Calculated properties

According to HSE06 on r2SCAN geometries, an O atom (bonded to 2 Ga and 1 Zn at 1.83 to 1.97 Å) in In-Ga-Zn oxide (amorphous, 1:4:1 metal atomic ratio) (quenched, defect-free, sample ID 4) (remark: such values missed their lab check; a learned potential made the glass) has a quadrupole coupling C_Q of ¹⁷O of 3.90 MHz. According to r2SCAN-D4//ωB97X-D3(BJ), the encounter complex of In(CH<sub>3</sub>)<sub>3</sub> and (CH<sub>3</sub>)<sub>3</sub>CNH<sub>2</sub> in the gas-phase protolysis yielding In((CH<sub>3</sub>)<sub>3</sub>CNH)(CH<sub>3</sub>)<sub>2</sub> and CH<sub>4</sub> (singlet state) (remark: not checked against measurements) has an enthalpy at 298 K relative to the separated reactants of -74.0 kJ/mol. At the HSE06 on r2SCAN geometries level, an O atom (bonded to 3 In and 1 Zn; 3.32 Å from the defect) at interstitial H (charge -1; as H on metal; nearest metals Zn at 1.6 Å, Zn at 1.8 Å, Zn at 3.0 Å, Zn at 3.6 Å and Ga at 3.7 Å) in In-Ga-Zn oxide (amorphous, 3:1:2 metal atomic ratio) (remark: such values missed their lab check; a learned potential made the glass; usually not the lowest form at this charge; includes a lasting rearrangement of the glass) shows a quadrupole coupling C_Q of ¹⁷O of 2.57 MHz. According to r²SCAN, the Y–Si complex (Y<sub>Hf</sub>–Si<sub>Hf</sub>) in ferroelectric orthorhombic hafnium oxide (charge -1, C1 symmetry, atom: the defect's Si, with 4 O as neighbours) has an on-site force constant (stiffest axis, with all other atoms held) of 35.5 eV/Å², an on-site force constant (middle axis, with all other atoms held) of 32.9 eV/Å² and an on-site force constant (softest axis, with all other atoms held) of 23.2 eV/Å². According to r2SCAN+rVV10, the band of the symmetric N-C stretch of CH3 bonded to N (one mode per cell) at the reacting site after the step O-Hf(C5H5)(NMe2)2* → O-HfH(C5H5)(NMe2)* + MeN=CH2 (earlier: HfCp(NMe2)3 binds at O-H and loses NMe2 as HNMe2) on α-cristobalite SiO<sub>2</sub>(101) surface with 4.9 single silanol groups per nm² (A<sub>cell</sub> = 1.6 nm²) (remark: such values missed their lab check in r2SCAN+rVV10; the product may have lower forms) has a harmonic wavenumber of 958 cm-1 and a harmonic wavenumber with D in place of H of 842 cm-1. According to HSE, oxygen interstitial near the heterointerface of an amorphous SiO<sub>2</sub> film on amorphous InGaZnO<sub>4</sub> (5.1 Å into the amorphous InGaZnO4 from interface 1, bonded to 1 O at charge +2, bonded to 1 Ga + 1 In + 1 Zn at charge 0, Fermi level at the VBM of amorphous InGaZnO4, against O2 molecules) (remark: one site in one model; includes a wider rearrangement of the stack; its depth differs with its charge; not checked against measurements) has a formation energy (charge +1) of -0.18 eV. According to r2SCAN with a full core hole, an O atom (neighbours Ga at 1.93 Å (which has 5 O), Ga at 2.04 Å (5 O), In at 2.28 Å (6 O), In at 2.32 Å (6 O)) in In-Ga-O in the amorphous phase (In:Ga at. ratio 1:2) (melt-quench model no. 4, without defects, 1 eV smearing, energy calibration from the experimental ZnO peak position) (remark: not checked against measurements; a learned potential made the glass) has a peak cross-section of the O K-edge absorption (1st of 3 peaks) of 1.31 Mb, a peak cross-section of the O K-edge absorption (2nd of 3 peaks) of 0.84 Mb and a peak cross-section of the O K-edge absorption (3rd of 3 peaks) of 0.39 Mb. According to optB88-vdW//rev-vdW-DF2, the reaction Mo(PhEt)2* → Mo(cyclo[C(CHCH3)CHCHCHCHCH])(PhEt)* + H* on Mo(321) precovered with 0.6 PhEt per nm² (1.67 nm² cell, PhEt: ethylbenzene) (remark: the same calculation in rev-vdW-DF2 missed its lab check on clean surfaces' barriers; any barrier to entering the layer is left out) has an energy of the transition state relative to the gas-phase reactant of -4.75 eV. At the HSE06-D3(BJ)//r2SCAN+rVV10 level, the etch step (*N)SiF3 + Cl(g) → *N• + SiClF3(g) (Cl• breaking the last Si-N back bond, from the Si side; once the site has reacted with 2 HF) on amorphous Si3N4 with 4.3 F and 4.3 NH per nm² (bonded neighbors of one Si in the initial state: F (1.57 Å), F (1.58 Å), F (1.58 Å), N (1.67 Å), lateral cell area 1.16 nm²) (remark: not checked against measurements; its edge-sharing tetrahedra may be unusually reactive; one patch of a glass that a learned potential made; one site of one small amorphous model; the product is barely a minimum; the surface is metastable, as it has a lower form) shows a desorption energy of the gaseous product of 0.47 eV. According to harmonic transition-state theory on r2SCAN+rVV10//rev-vdW-DF2, the reaction Ru(chd)(CO)3* → Ru(CO)3* + chd* on Al-terminated RuAl(100) precovered with 22.3 Ru per nm² (1.61 nm² cell, chd: 1,3-cyclohexadiene) (remark: the same calculation in rev-vdW-DF2 missed its lab check on clean surfaces' barriers; the surface itself rearranges; may include the slab's own magnetism; the layer rearranges into a higher form than its reference, and a lower one may exist; an adsorbate's ring lies on the surface, and has nearly left its metal; it may split as it lands; the barrier may be too high, as the path starts above the reactants' lowest state; the program warned about an electronic state; the search may have missed a lower arrangement of the layer; may be too fast, as any rise to the separated fragments isn't counted) has a log10 of the forward rate constant in s⁻¹ (200 °C) of 8.9, a log10 of the forward rate constant in s⁻¹ (300 °C) of 9.7 and a log10 of the forward rate constant in s⁻¹ (400 °C) of 10.2. At the RPBE on rescaled r2SCAN geometries level, a free-standing 2.2 nm thick (0001) film of niobium disilicide in P6<sub>2</sub>22, hexagonal (10-atomic-layer film with current flowing along [11-20] at 300 K) (remark: not checked against measurements) shows a ballistic conductance per width (Fermi level shifted by -0.2 eV) of 10.3 G₀/nm, a ballistic conductance per width (Fermi level shifted by -0.1 eV) of 11.0 G₀/nm, a ballistic conductance per width (Fermi level shifted by +0.1 eV) of 10.8 G₀/nm and a ballistic conductance per width (Fermi level shifted by +0.2 eV) of 9.79 G₀/nm. According to HSE06 on r2SCAN geometries, an O atom (bonded to 3 In and 1 Ga; 3.99 Å from the defect) at an O vacancy (charge 0; the missing O was bonded to 4 In; nearest metals In at 1.8 Å, In at 1.9 Å, In at 2.4 Å, In at 2.5 Å and Ga at 3.5 Å) in amorphous In-Ga oxide (In:Ga = 2:1) (remark: such values missed their lab check; a learned potential made the glass) has a quadrupole coupling C_Q of ¹⁷O of -3.10 MHz. According to PBEsol with a finer k-mesh on r2SCAN+rVV10 geometries, a shorted capacitor of polar (Pca21) Hf0.5Zr0.5O2 (001) on Ti-ended TiN(111) and under Pd(111) (8 cation planes thick, ordered alloy, rock-salt TiN and fcc Pd strained to fit the film, abrupt single-domain model, polarization counted from cubic fluorite, polarized away from the top interface) (remark: the same calculation in HSE06 missed its lab check; the top electrode is strained by up to 5.4%; the film became distorted at an interface) has an electron barrier (interface that the polarization points away from) of 1.87 eV, an electron barrier (interface that the polarization points toward) of 0.33 eV, a hole barrier (interface that the polarization points away from) of 2.11 eV and a hole barrier (interface that the polarization points toward) of 3.65 eV. According to DD-RSH-CAM, a vanadium-for-Mo substitution in 2H-molybdenum diselenide (remark: this method missed its lab check) has a highest stable charge of 0.00 e and a lowest stable charge of -1 e. According to r2SCAN on r2SCAN+rVV10 geometries, an I atom (no bond to the surface; accepting 3 H bonds from N; one of 2 alike) of reacted SiH2I2 (split into SiH2 (on N) and 2 × I (with no bond to the surface)) on TiN(111), with a full layer of NH in the places of the next N (coverage 1.08 per nm²) (remark: an idealized termination; other products may be lower; a charge-transfer final state, so the main line may lie higher) has a Bader charge of I (with the core hole, counting its charge) of 0.06 e and an adsorbate's gain of Bader electrons with the core hole (which overstates the charge transfer) of 0.50. According to r2SCAN molecular dynamics, the recoil ejection of O from the surface of initially bare Ru(0001), then modified (added O: 11.9 per nm²) (kick along the outward normal to the O atom, which has 3 O-Ru bonds to the surface and is outermost, 0.76 nm² cell at 0 K) (remark: not checked against measurements) has an outward kinetic energy left to the O once it has escaped (estimated after a recoil of 5.392 eV) of 0.15 eV and an outward kinetic energy left to the O once it has escaped (estimated after a recoil of 7.381 eV) of 2.21 eV. At the PBEsol with a finer k-mesh on r2SCAN+rVV10 geometries level, a shorted capacitor of tetragonal (P4mm) PbTiO3 (001) on SrO-ended SrRuO3(001) and under Pd(001) (17 cation planes thick, ending in TiO2, cubic perovskite SrRuO3 and fcc Pd strained to fit the film, abrupt single-domain model) (remark: not checked against measurements) shows an energy difference between the polarities (polarized up minus down) of 0.30 J/m². At the transition-state theory on r2SCAN+rVV10 level, one Ne atom in MgAl<sub>2</sub>O<sub>4</sub> in non-crystalline form (at one cell's bottleneck, in a ring of 5 Al, 1 Mg and 6 O atoms, centred 1.8 Å from the nearest atom of the undisturbed glass, closest contact Ne to Mg 2.08 Å) (remark: not checked against measurements; a learned potential made the glass; uncertain by an order of magnitude or more; a real film may be far more permeable) shows a log10 of the permeability in mol/(m s Pa) (that cell's, dilute gas, 25 °C) of -49.7, a log10 of the permeability in mol/(m s Pa) (that cell's, dilute gas, 200 °C) of -36.6 and a log10 of the permeability in mol/(m s Pa) (that cell's, dilute gas, 400 °C) of -29.9. At the r²SCAN level, the recoil ejection of H from the surface of (111) face of silicon with every top atom singly terminated by hydrogen and a subsequent HF loading of 3.5 nm⁻² (outward normal impulse on an outermost hydrogen atom bound to 1 surface silicon atom, 1.15 nm² simulation cell at 0 K) (remark: Bader's method divides the host's own bonds unreliably) shows a mean Bader charge of the Si bonded to it (before the kick) of 2.04 e. According to HSE06 on r2SCAN geometries, an H atom (neighbours Zn at 1.64 Å (which has 3 O), Zn at 1.75 Å (3 O); nearest O at 2.64 and 2.84 Å) at two interstitial H from a split H2 (charge 0; as one H on metal and a hydroxyl; the metals nearest to either H are Zn at 1.6 Å, Zn at 1.7 Å, In at 2.6 Å, Zn at 2.6 Å and In at 2.6 Å) in amorphous In-Zn oxide (In:Zn = 2:1) (remark: such values missed their lab check, which had only other elements; a learned potential made the glass) has a quadrupole coupling C_Q of ²H of 0.060 MHz and a field-gradient asymmetry η of 0.40. According to DD-PBE0 on HSE06 geometries, a vanadium-for-B substitution in c-boron nitride (charge -1, spin 3/2, about C3v symmetry, nucleus: B with 4 N at 1.50 to 1.58 Å, 2.64 Å from the atom with the most spin, mean of 3 alike) has an isotropic ¹¹B hyperfine coupling a of 4.00 MHz, an axial ¹¹B hyperfine coupling b (A∥ = a + 2b) of 1.07 MHz, a quadrupole coupling eQVzz/h of ¹¹B of -0.59 MHz and a net spin on the atom (in its Voronoi cell) of 0.034 electrons. According to r²SCAN, palladium silicide in P-62m, hexagonal (Fe<sub>2</sub>P-type, uniaxial tension along [0001], other stress components relaxed) (remark: past the first instability in r2SCAN) has a transverse strain (along [2-1-10], at 12.5% tensile strain) of -4.0 %, a transverse strain (along [2-1-10], at 15% tensile strain) of -4.6 %, a transverse strain (along [2-1-10], at 17.5% tensile strain) of -5.1 %, a transverse strain (along [2-1-10], at 20% tensile strain) of -5.6 %, a transverse strain (along [2-1-10], at 22.5% tensile strain) of -6.0 % and a transverse strain (along [2-1-10], at 25% tensile strain) of -6.4 %. At the LC-ωPBE-D3(BJ)/SMD//B3LYP-D4 level, the aqueous cleavage of the Si-O bond of Si-OH at a corner of the cube Si8O12, whose other corners bear H (a cluster model of SiO2) by F⁻ (extra explicit waters: 3, etchant: 1 M, mechanism: associative) (remark: this method missed its lab check) shows a Gibbs energy barrier at 25 °C (largest rise from the reactants or any minimum reached first) of 120.8 kJ/mol and a log10 of the Eyring rate per bond in s⁻¹ (25 °C, 1 mol/L of etchant) of -8.4. According to HSE, V_O with NH added near the HfO<sub>2</sub>/Si(001) interface (depth 0.3 Å into a-HfO<sub>2</sub> above interface 1, the upper Si(001) face) (remark: one site in one model; one charge is only metastable; the passivant doesn't stay bonded at the defect; its rebonding leaves an atom further out short of a bond; this method missed its lab check) has a transition level above valence band of Si (0/-1) of 2.68 eV. At the r²SCAN level, vacancy-mediated Fe diffusion in vanadium nitride in P-6m2, hexagonal (substitutional on the V site, paired with a V vacancy, chemical potentials limited by the elemental phases or spontaneous vacancy formation, competing compounds neglected) (remark: this method missed its lab check; diffusion in real samples may be far faster) shows an activation energy of diffusion with equilibrium vacancies (V-rich) of 6.80 eV and an activation energy of diffusion with equilibrium vacancies (N-rich) of 4.09 eV. At the r2SCAN+rVV10 level, a bilayer of α-In2Se3-type Al2Te3 (fourfold side down) in AbBcA CbBaC stacking (bottom-up stacking notation, uppercase anions) (remark: rough, as the gap is nearly or fully closed) shows an interlayer spacing between the facing atomic planes of 3.567 Å, an interlayer shear mode of rigid layers of 11.1 cm-1 and an interlayer breathing mode of rigid layers of 20.0 cm-1. At the HISS level, vacant O site near the junction of Al<sub>2</sub>O<sub>3</sub> with the (001) surface of Si (1.0 Å into the amorphous Al2O3 from interface 2, the lower (001) face of Si against Al2O3, at a site bonded to 2 Al + 1 Si, Fermi level at the VBM of Si, against O2 molecules) (remark: one site in one model; not checked against measurements) shows a formation energy (charge +1) of 5.44 eV. According to RPBE-D3//r2SCAN+rVV10, SiHMe3 adsorbed on hydroxylated bixbyite In2O3(111), with 3.4 bridging OH per nm² (coverage 0.56 per nm², reacted: split into SiC3H9 (on O) and H (on O), 1 Si-H bond opened) (remark: not checked against measurements; electrons probably enter the slab's conduction band, so it's sensitive to the cell and method; other products may be lower) has a reactive adsorption energy from the gas (negative if exothermic) of -1.43 eV. According to RPBE//rev-vdW-DF2, SiO adsorbed on the Si-terminated Mo<sub>3</sub>Si(110) surface pre-covered by 11.8 O nm⁻² (lateral cell area: 1.35 nm²) (remark: the same calculation in rev-vdW-DF2 missed its lab check on clean surfaces; the surface itself rearranges; the layer rearranges into a higher form than its reference, and a lower one may exist; the layer has a lower arrangement that the search missed) has an adsorption energy (negative if bound) of -1.48 eV and a change in adsorption energy from the clean surface (positive if weaker) of 0.68 eV. According to r2SCAN+rVV10, the antipolar Pbca phase of Hf<sub>0.5</sub>Zr<sub>0.5</sub>O<sub>2</sub> with Ba substituted on 3.12% of the cation sites and 1.56% of the O sites vacant for charge compensation (polar-phase (001) in-plane lattice, ε<sub>∥</sub> = -3%, this phase in its lowest-energy epitaxial orientation, single quasirandom Zr<sub>16</sub>Hf<sub>15</sub>BaO<sub>63</sub> supercell) has a volume per cation site of 33.20 Å³ and a mean in-plane stress (positive if tensile) of -3.7 GPa. At the HSE06-D3(BJ)//r2SCAN+rVV10 level, the reaction SiCl3* + H* → SiCl2* + HCl(g) (elimination from an adsorbed fragment; the group's Cl leaves with the other site's H) at two bonded surface atoms (Ge-SiCl3 and Ge-H) on otherwise H-saturated Ge(110) (lateral cell area of 1.36 nm²) (remark: not checked against measurements; a state with two lone dangling bonds may have a lower, spin-polarized form; other bonds change too) shows a reverse barrier (from the adsorbed products) of 0.47 eV. According to RPBE//rev-vdW-DF2, adsorbed CH<sub>3</sub> on the Al-terminated (110) surface of Al<sub>3</sub>Ti at a preadsorbed Al coverage of 17.1 atoms nm⁻² (lateral cell area: 1.4 nm²) (remark: the same calculation in rev-vdW-DF2 missed its lab check on clean surfaces) has an adsorption energy (negative if bound) of -1.66 eV and a change in adsorption energy from the clean surface (positive if weaker) of -0.05 eV.